crystal, system, functional, remark, result
sinoite (N2OSi2), "copper-for-silicon substitution (Cu(Si)), spin-polarized, total moment 2 μB at charge state -1 and 1 μB at charge state -2", r²SCAN + one-dimensional multiphonon theory with HSE06 coupling, "from an extrapolated curve; other routes probably dominate; depends on where the coupling is taken; such values missed their lab check badly, and real capture can be far faster", direct MPE hole capture cross section at 300 K (initial charge -2) 4.9e-20 cm²
amorphous Ga-Zn oxide (Ga:Zn = 5:1), "O atom (bonded to 3 Ga at 1.85 to 1.91 Å), defect-free, quenched sample 4", DFT-r2SCAN, such values missed their lab check; a learned potential made the glass, electric quadrupole coupling constant C_Q of the O-17 nucleus 5.49 MHz; EFG tensor asymmetry 0.12
AlN, "complex of a titanium-for-aluminum substitution and an oxygen-for-nitrogen substitution (Ti(Al)–O(N)), charge -1, spin 3/2, about C1 symmetry, nucleus: Ti with 3 N at 2.06 to 2.21 Å and 1 O at 2.16 Å, part of the defect and with the most spin", DFT-HSE06, "transition-metal guests' couplings missed their lab check; the orbital term is left out, and may be large", A_dip(⁴⁷Ti) (A∥ = A_iso + 2A_dip) -2.04 MHz
"α-cristobalite SiO2 (101) slab, Si-H coverage 4.9 nm⁻²", "etch step (*O)3SiH + HF(g) + H2O(g) → (*O)2SiHF + *OH + H2O(g) (HF breaking the Si-O back bond, with H2O as the proton's relay), in-plane cell area of 1.63 nm²", r²SCAN+rVV10, -, "position of the slab's highest occupied electronic level after the step and loss of any gaseous product (vacuum level set to zero) -7.97 eV; lowest unoccupied energy level of the slab relative to vacuum after the reaction step and removal of any gaseous product -0.71 eV; outward surface dipole change per cell from before to after the step, with any gas-phase product removed 0.03 e Å"